Computed values

Within r2SCAN+rVV10, the 121Sb Mössbauer parameters of In3SbSe6 (space group P21/m, monoclinic) is found to have a Sb IS vs. InSb of -6.37 mm/s, a quadrupole coupling eQV_zz at the Sb site of 4.50 mm/s, an EFG tensor eigenvalue Vzz for Sb of -10.3 ×10²¹ V/m² and an EFG asymmetry parameter η at the Sb site of 0.18.

Within r2SCAN+rVV10, the 121Sb Mössbauer parameters of Cs2InSbI6 (space group R-3, rhombohedral) is found to have a Sb IS vs. InSb of -7.48 mm/s.

Within r2SCAN+rVV10, the 121Sb Mössbauer parameters of Fr5CuSb2 (space group R-3m, rhombohedral) is found to have a Sb IS vs. InSb of 0.89 mm/s, a quadrupole coupling eQV_zz at the Sb site of -0.06 mm/s, an EFG tensor eigenvalue Vzz for Sb of 0.133 ×10²¹ V/m² and an EFG asymmetry parameter η at the Sb site of 0.00.

The 121Sb Mössbauer spectrum of La4Bi2Sb (space group I-42d) was studied in r2SCAN+rVV10, where its Sb IS vs. InSb equals 1.26 mm/s, its quadrupole coupling eQV_zz at the Sb site equals -3.37 mm/s, its EFG tensor eigenvalue Vzz for Sb equals 7.70 ×10²¹ V/m² and its EFG asymmetry parameter η at the Sb site equals 0.00.

Within r2SCAN, the 121Sb Mössbauer parameters of double perovskite Ba2EuSbO6 is found to have a Sb IS vs. InSb of 8.24 mm/s, a quadrupole coupling eQV_zz at the Sb site of 0.03 mm/s, an EFG tensor eigenvalue Vzz for Sb of -0.077 ×10²¹ V/m² and an EFG asymmetry parameter η at the Sb site of 0.00.

Within r2SCAN, the 121Sb Mössbauer parameters of Ni9In2Sb (space group P4/mmm, tetragonal) is found to have a Sb IS vs. InSb of 2.82 mm/s, a quadrupole coupling eQV_zz at the Sb site of -0.58 mm/s, an EFG tensor eigenvalue Vzz for Sb of 1.32 ×10²¹ V/m² and an EFG asymmetry parameter η at the Sb site of 0.00.

The 121Sb Mössbauer parameters of Mg14ZnSb (space group P-6m2, hexagonal) was studied in r2SCAN, where its Sb IS vs. InSb equals -1.01 mm/s, its quadrupole coupling eQV_zz at the Sb site equals -3.78 mm/s, its EFG tensor eigenvalue Vzz for Sb equals 8.62 ×10²¹ V/m² and its EFG asymmetry parameter η at the Sb site equals 0.00.

Within r2SCAN, the 121Sb Mössbauer parameters of BaAl4Sb2O12 (space group I4/m, tetragonal) is found to have a Sb IS vs. InSb of 8.24 mm/s, a quadrupole coupling eQV_zz at the Sb site of -1.94 mm/s, an EFG tensor eigenvalue Vzz for Sb of 4.42 ×10²¹ V/m² and an EFG asymmetry parameter η at the Sb site of 0.62.